Calculated properties

Within r2SCAN+rVV10, an unsupported (100) thin film of β-phase (C2/m) Ga2O3 with a thickness of 6 cation layers (indexed on a 12.2 × 3.0 × 5.8 Å cell, 2×1 cell, bare, doped with 2 N for O and 1 O vacancy per 35 Å² cell, dopants in the outermost cation layer) (remark: not checked against measurements) is found to have a mean change in the bond vectors far from the dopants of 0.00 Å.